1. HgO₂ (Pa3̄): HSE06 lowest zone-center optical phonon frequency (negative if imaginary) 50.80 cm⁻¹
2. Rb₂LiSb (F4̄3m): MACE-MPA-0+D3(BJ) (machine-learned potential) (remark: without LO-TO splitting) maximum zone-center phonon frequency (no LO-TO splitting) 188 cm⁻¹
3. HfIrGe (P6̄m2): MACE-MPA-0 (machine-learned potential) modulus of rigidity (Hill average) 60.30 GPa, modulus of elasticity (Hill average) 162.4 GPa, C11 339.5 GPa, C12 223.6 GPa, C13 90.92 GPa, C33 208.3 GPa
4. InTiPt₆ (P4/mmm): PBEsol bulk resistivity at room temperature 25.4 uOhm cm
5. AgZn₃InS₅ (P1), under 3 GPa pressure: PBEsol lowest zone-center optical phonon frequency (negative if imaginary) 42.47 cm⁻¹
6. LaCo2GeSi (I4mm): r²SCAN bulk resistivity at room temperature 19.6 uOhm cm
7. Ru2CoAl4 (R-3m), +2% uniaxial strain along [11-20], other dimensions held: r²SCAN average nearest-neighbour interatomic distance 2.508 angstrom, shortest center-to-vertex distance in the Co coordination polyhedron 2.507 angstrom, maximum first-shell bond length around cobalt 2.585 angstrom
8. SrMg₇O₈ (P3m1): PBEsol ΔH_f -2.60 eV/atom
9. Na₃AuS₂ (R3̄c): HSE06 computed smallest direct gap 3.966 eV
10. NbRhPtCu (I4̄m2): SevenNet-0 (machine-learned potential) mean atomic volume 14.9 Å3/atom
11. Cu₂CdSiSeTe₃ (Cm), -2% uniaxial strain parallel to [100]: r²SCAN mean atomic volume 26.3 Å3/atom
12. Ba₂Ca₃Bi₂O₂ (P4̄m2): MS1 directional harmonic mean hole mass ⟨1/m_h*⟩⁻¹ 0.228 m₀
13. NaLaTe₂ (R3̄m): PET-OMat-S+D3(BJ) (machine-learned potential) mean atomic volume 33.0 Å3/atom
14. Zr₃Ga (P6₃/mmc): WC mean density of states in a window of roughly ±0.2 eV centred on E_F 0.884 states/eV per atom
15. Heusler TiCo₂Sn (Fm3̄m): r²SCAN (remark: without LO-TO splitting) maximum zone-center phonon frequency (no LO-TO splitting) 232 cm⁻¹
16. 4H-Ge: HSE06 computed electronic band gap 0.53 eV